Simulation summary

Tl(0001) on YVO4(110) (zircon structure) by r²SCAN+rVV10 (remark: this method failed a lab check: a work of adhesion's change between two substrates) → work of interfacial separation per unit area 0.40 J/m2, Wad (capped at 2γ_metal) 0.40 J/m2, equilibrium contact angle 99 degrees